Simulation summary

When an O atom (neighbours Ga at 1.82 Å (which has 4 O), Ga at 1.90 Å (4 O), In at 2.25 Å (5 O), In at 2.56 Å (7 O); 2.57 Å from the defect) at an O vacancy (charge +2; the missing O was bonded to 2 In and 1 Ga; nearest metals Ga at 2.5 Å, In at 2.5 Å, In at 2.6 Å, Ga at 2.7 Å and In at 3.4 Å) in a-In-Ga-O (cation ratio In:Ga = 1:1) is calculated with r²SCAN with half a core hole (remark: such values missed their lab check; a learned potential made the glass), the O K-edge onset energy relative to that of the same atom in the defect-free cell is -0.04 eV and the shift in the center of gravity of the O K-edge absorption relative to the same atom without the defect is -0.18 eV.

When Zn on Ga's site next to Zn on Ga's site in InGaZnO4 in P2/m (Ga and Zn ordered in rows, charge -1, spin 1/2, about Cs symmetry) is calculated with DD-PBE0 on HSE06 geometries, the net unpaired spin on all gallium atoms combined is 0.00 electrons, the net unpaired spin on all indium atoms combined is 0.00 electrons, the net unpaired spin on all oxygen atoms combined is 0.99 electrons and the net unpaired spin on all zinc atoms combined is 0.01 electrons.

We ran harmonic transition-state theory on r²SCAN+rVV10//rev-vdW-DF2 on the reaction NH3* + Cl* → NH2* + HCl* on Rh(111) precovered with 6.0 Cl per nm² (1.01 nm² cell) (remark: the same calculation in rev-vdW-DF2 missed its lab check on clean surfaces' barriers; the slab's lower magnetic state isn't used) and found that its lg(kf/s⁻¹) at 200 °C, site-normalised, unit coverages is -8.4, its lg(kf/s⁻¹) at 300 °C, site-normalised, unit coverages is -4.8, its lg(kf/s⁻¹) at 400 °C, site-normalised, unit coverages is -2.2 and its log₁₀(k_−1/s⁻¹), reverse step, per site with θ = 1 for each reacting adsorbate, T = 300 °C is 7.3.

We ran r²SCAN on HSE06 geometries on the C_O–As_Si complex in quartz (silicon dioxide) in P3_221 (charge 0, spin 1/2, about C1 symmetry, nucleus: O with 2 Si at 1.60 to 1.61 Å, 2.87 Å from the atom with the most spin) and found that its ¹⁷O CQ is -4.53 MHz and its spin density integrated over the atom's Voronoi cell is 0.021 electrons.